Simulation summary

harmonic transition-state theory on r²SCAN+rVV10//rev-vdW-DF2 run on *C2H5 → *C2H4 + *H over Ru(10-11) (remark: the same calculation in rev-vdW-DF2 missed its lab check on barriers) finished: log10 of the forward rate coefficient in s⁻¹ at 200 °C = 11.7, log10 of the forward rate coefficient in s⁻¹ at 300 °C = 11.9, log10 of the forward rate coefficient in s⁻¹ at 400 °C = 12.0, log₁₀(k_−1/s⁻¹), reverse step, per site with θ = 1 for each reacting adsorbate, T = 300 °C = 6.4
harmonic transition-state theory on optB88-vdW//rev-vdW-DF2 run on reaction MoO(acac)2* → Mo(acac)2* + O* on Mo(321), acac: acetylacetonate (remark: the same calculation in rev-vdW-DF2 missed its lab check on barriers) finished: log10 of the forward rate coefficient in s⁻¹ at 200 °C = 8.6, log10 of the forward rate coefficient in s⁻¹ at 300 °C = 9.4, log10 of the forward rate coefficient in s⁻¹ at 400 °C = 10.0, log₁₀(k_−1/s⁻¹), reverse step, per site with θ = 1 for each reacting adsorbate, T = 300 °C = 7.3
harmonic transition-state theory on RPBE//rev-vdW-DF2 run on reaction Rh(CH3)F5* + H* → RhF5* + CH4* on the Rh(111) surface (remark: the saddle is only one stage's, and another may be higher; a much lower path may exist; DFT didn't follow the whole path) finished: log10 of the forward rate constant in site⁻¹ s⁻¹ at 200 °C and unit coverages = -3.3, log10 of the forward rate constant in site⁻¹ s⁻¹ at 300 °C and unit coverages = -0.5, log10 of the forward rate constant in site⁻¹ s⁻¹ at 400 °C and unit coverages = 1.5, log₁₀(k_−1/s⁻¹), reverse step, per site with θ = 1 for each reacting adsorbate, T = 300 °C = -4.4
harmonic transition-state theory on r²SCAN+rVV10//rev-vdW-DF2 run on dissociation of adsorbed CH3CHCH into adsorbed CH2CHCH and H on the Al/Ir-terminated IrAl(110) surface (remark: the same calculation in rev-vdW-DF2 missed its lab check on barriers) finished: log10 of the forward rate coefficient in s⁻¹ at 200 °C = 3.7, log10 of the forward rate coefficient in s⁻¹ at 300 °C = 5.3, log10 of the forward rate coefficient in s⁻¹ at 400 °C = 6.5, log₁₀(k_−1/s⁻¹), reverse step, per site with θ = 1 for each reacting adsorbate, T = 300 °C = 4.4
harmonic transition-state theory on rev-vdW-DF2 run on elementary step CH3CCH* → CH2CCH* + H* on the Si-terminated (011) surface of PtSi (axes b < a < c) (remark: this method missed its lab check on barriers; no saddle, as the path falls straight to the products) finished: log10 of the forward rate coefficient in s⁻¹ at 200 °C = -0.7, log10 of the forward rate coefficient in s⁻¹ at 300 °C = 1.8, log10 of the forward rate coefficient in s⁻¹ at 400 °C = 3.5, log₁₀(k_−1/s⁻¹), reverse step, per site with θ = 1 for each reacting adsorbate, T = 300 °C = 4.4, common logarithm of the reaction probability per molecule striking the surface from the gas at 300 °C = 0.0
harmonic transition-state theory on r²SCAN+rVV10//rev-vdW-DF2 run on the reaction Co(CH2CHCH2)* → Co(CH2CHCH)* + H* on Co/Si-terminated CoSi(100) precovered with 15.4 Si per nm², 1.17 nm² cell (remark: the same calculation in rev-vdW-DF2 missed its lab check on clean surfaces' barriers; the surface itself rearranges; the layer rearranges into a higher form than its reference, and a lower one may exist; the barrier may be too low, as DFT didn't follow the whole path; the slab's lower magnetic state isn't used) finished: log10 of the forward rate coefficient in s⁻¹ at 200 °C = 0.4, log10 of the forward rate coefficient in s⁻¹ at 300 °C = 2.6, log10 of the forward rate coefficient in s⁻¹ at 400 °C = 4.1, log₁₀(k_−1/s⁻¹), reverse step, per site with θ = 1 for each reacting adsorbate, T = 300 °C = 0.7
harmonic transition-state theory on r²SCAN+rVV10//rev-vdW-DF2 run on Ni(111): O2* → 2 O* (remark: the same calculation in rev-vdW-DF2 missed its lab check on barriers; it probably has a faster way to split) finished: log10 of the forward rate coefficient in s⁻¹ at 200 °C = 12.7, log10 of the forward rate coefficient in s⁻¹ at 300 °C = 12.7, log10 of the forward rate coefficient in s⁻¹ at 400 °C = 12.7, log₁₀(k_−1/s⁻¹), reverse step, per site with θ = 1 for each reacting adsorbate, T = 300 °C = -16.8, common logarithm of the reaction probability per molecule striking the surface from the gas at 300 °C = 0.0
harmonic transition-state theory on optB88-vdW//rev-vdW-DF2 run on dissociation of adsorbed Hf(NH)Br2 into adsorbed HfNBr2 and H on the Hf/N-terminated HfN(100) surface (remark: the same calculation in rev-vdW-DF2 missed its lab check on barriers; the program warned about an electronic state; the barrier may be too low, as DFT didn't follow the whole path) finished: log10 of the forward rate coefficient in s⁻¹ at 200 °C = 3.1, log10 of the forward rate coefficient in s⁻¹ at 300 °C = 4.7, log10 of the forward rate coefficient in s⁻¹ at 400 °C = 5.9, log₁₀(k_−1/s⁻¹), reverse step, per site with θ = 1 for each reacting adsorbate, T = 300 °C = 3.5
harmonic transition-state theory on RPBE//rev-vdW-DF2 run on reaction Ru(EtCp)* + H* → Ru* + EtCpH* on Al-terminated RuAl(100), EtCpH: 1-ethylcyclopentadiene (remark: the saddle is only one stage's, and another may be higher; a much lower path may exist; DFT didn't follow the whole path) finished: log10 of the forward rate constant in site⁻¹ s⁻¹ at 200 °C and unit coverages = -14.6, log10 of the forward rate constant in site⁻¹ s⁻¹ at 300 °C and unit coverages = -9.8, log10 of the forward rate constant in site⁻¹ s⁻¹ at 400 °C and unit coverages = -6.3, log₁₀(k_−1/s⁻¹), reverse step, per site with θ = 1 for each reacting adsorbate, T = 300 °C = 6.0
harmonic transition-state theory on optB88-vdW//rev-vdW-DF2 run on dissociation of adsorbed Mo(PF3)4 into adsorbed Mo(PF3)3 and PF3 on the Si-terminated (112) surface of tetragonal MoSi2 (remark: the same calculation in rev-vdW-DF2 missed its lab check on barriers; the surface itself rearranges) finished: log10 of the forward rate coefficient in s⁻¹ at 200 °C = 10.3, log10 of the forward rate coefficient in s⁻¹ at 300 °C = 10.8, log10 of the forward rate coefficient in s⁻¹ at 400 °C = 11.3
harmonic transition-state theory on optB88-vdW//rev-vdW-DF2 run on *BBr3 → *BBr2 + *Br over W(110) (remark: the same calculation in rev-vdW-DF2 missed its lab check on barriers; the saddle is mainly another motion than the bond's breaking) finished: log10 of the forward rate coefficient in s⁻¹ at 200 °C = 11.7, log10 of the forward rate coefficient in s⁻¹ at 300 °C = 11.8, log10 of the forward rate coefficient in s⁻¹ at 400 °C = 11.9, log₁₀(k_−1/s⁻¹), reverse step, per site with θ = 1 for each reacting adsorbate, T = 300 °C = -12.3, common logarithm of the reaction probability per molecule striking the surface from the gas at 300 °C = 0.0
harmonic transition-state theory on rev-vdW-DF2 run on surface reaction Ta(N(CH3)2)(ads) → Ta(ads) + N(CH3)2(ads) on Al3Ta(110) (Al termination) (remark: this method missed its lab check on barriers; no saddle was found on the path) finished: log10 of the forward rate coefficient in s⁻¹ at 200 °C = 6.3, log10 of the forward rate coefficient in s⁻¹ at 300 °C = 7.4, log10 of the forward rate coefficient in s⁻¹ at 400 °C = 8.2, log₁₀(k_−1/s⁻¹), reverse step, per site with θ = 1 for each reacting adsorbate, T = 300 °C = 11.8
harmonic transition-state theory on rev-vdW-DF2 run on HCO* → CH* + O* on the Si-terminated CoSi2(111) surface (remark: this method missed its lab check on barriers) finished: log10 of the forward rate coefficient in s⁻¹ at 200 °C = 2.4, log10 of the forward rate coefficient in s⁻¹ at 300 °C = 4.2, log10 of the forward rate coefficient in s⁻¹ at 400 °C = 5.5, log₁₀(k_−1/s⁻¹), reverse step, per site with θ = 1 for each reacting adsorbate, T = 300 °C = 7.2
harmonic transition-state theory on optB88-vdW//rev-vdW-DF2 run on reaction Si2Cl6* → 2 SiCl3* on Si-terminated C49-TiSi2(021) (axes a < c < b) (remark: the same calculation in rev-vdW-DF2 missed its lab check on barriers; only an estimate, as no saddle converged; further bonds break past the saddle) finished: log10 of the forward rate coefficient in s⁻¹ at 200 °C = 3.5, log10 of the forward rate coefficient in s⁻¹ at 300 °C = 5.0, log10 of the forward rate coefficient in s⁻¹ at 400 °C = 6.0, log₁₀(k_−1/s⁻¹), reverse step, per site with θ = 1 for each reacting adsorbate, T = 300 °C = -5.3, common logarithm of the reaction probability per molecule striking the surface from the gas at 300 °C = -6.9
harmonic transition-state theory on optB88-vdW//rev-vdW-DF2 run on elementary step H2O(ads) + Cl(ads) → HCl(ads) + OH(ads) on the Si-terminated (110) surface of Mo3Si (remark: the same calculation in rev-vdW-DF2 missed its lab check on barriers) finished: log10 of the forward rate constant in site⁻¹ s⁻¹ at 200 °C and unit coverages = 8.2, log10 of the forward rate constant in site⁻¹ s⁻¹ at 300 °C and unit coverages = 9.1, log10 of the forward rate constant in site⁻¹ s⁻¹ at 400 °C and unit coverages = 9.8, log₁₀(k_−1/s⁻¹), reverse step, per site with θ = 1 for each reacting adsorbate, T = 300 °C = 11.9
harmonic transition-state theory on optB88-vdW//rev-vdW-DF2 run on the reaction Al(N(CH3)2)(Cp)* → Al(N(CH3)2)* + (Cp)* on Al/Sc-terminated Al3Sc(111) (remark: the same calculation in rev-vdW-DF2 missed its lab check on barriers) finished: log10 of the forward rate coefficient in s⁻¹ at 200 °C = 7.8, log10 of the forward rate coefficient in s⁻¹ at 300 °C = 8.7, log10 of the forward rate coefficient in s⁻¹ at 400 °C = 9.3, log₁₀(k_−1/s⁻¹), reverse step, per site with θ = 1 for each reacting adsorbate, T = 300 °C = 4.8
harmonic transition-state theory on rev-vdW-DF2 run on dissociation of adsorbed TiHF into adsorbed TiH and F on the N/Ti-terminated TiN(100) surface (remark: this method missed its lab check on barriers) finished: log10 of the forward rate coefficient in s⁻¹ at 200 °C = -5.0, log10 of the forward rate coefficient in s⁻¹ at 300 °C = -2.0, log10 of the forward rate coefficient in s⁻¹ at 400 °C = 0.2, log₁₀(k_−1/s⁻¹), reverse step, per site with θ = 1 for each reacting adsorbate, T = 300 °C = 10.7
harmonic transition-state theory on RPBE//rev-vdW-DF2 run on elementary step CH3CH* → CH3* + CH* on NiSi(111) with mixed Ni/Si termination finished: log10 of the forward rate coefficient in s⁻¹ at 200 °C = -8.4, log10 of the forward rate coefficient in s⁻¹ at 300 °C = -4.7, log10 of the forward rate coefficient in s⁻¹ at 400 °C = -2.1, log₁₀(k_−1/s⁻¹), reverse step, per site with θ = 1 for each reacting adsorbate, T = 300 °C = -9.8
harmonic transition-state theory on RPBE//rev-vdW-DF2 run on reaction Ru(Me-amd)2(CO)2* → Ru(Me-amd)2(CO)* + CO* on Ru/Si-terminated CsCl-type RuSi(110), Me-amd: N,N'-dimethylacetamidinate (remark: no saddle, as the path falls straight to the products; the reactant is unbound in this method, so this means little) finished: log10 of the forward rate coefficient in s⁻¹ at 200 °C = -4.4, log10 of the forward rate coefficient in s⁻¹ at 300 °C = -1.9, log10 of the forward rate coefficient in s⁻¹ at 400 °C = -0.1
harmonic transition-state theory on RPBE//rev-vdW-DF2 run on the reaction CHOH* → CH* + OH* on Ir(211) finished: log10 of the forward rate coefficient in s⁻¹ at 200 °C = 1.5, log10 of the forward rate coefficient in s⁻¹ at 300 °C = 3.4, log10 of the forward rate coefficient in s⁻¹ at 400 °C = 4.8, log₁₀(k_−1/s⁻¹), reverse step, per site with θ = 1 for each reacting adsorbate, T = 300 °C = -1.7
harmonic transition-state theory on rev-vdW-DF2 run on the reaction TiF4* + AlH2* → AlH2F* + TiF3* on Al-terminated Al3Ti(110) (remark: this method missed its lab check on barriers; the saddle has no imaginary mode on a rigid slab) finished: log10 of the forward rate constant in site⁻¹ s⁻¹ at 200 °C and unit coverages = 6.9, log10 of the forward rate constant in site⁻¹ s⁻¹ at 300 °C and unit coverages = 7.9, log10 of the forward rate constant in site⁻¹ s⁻¹ at 400 °C and unit coverages = 8.7, log₁₀(k_−1/s⁻¹), reverse step, per site with θ = 1 for each reacting adsorbate, T = 300 °C = 11.5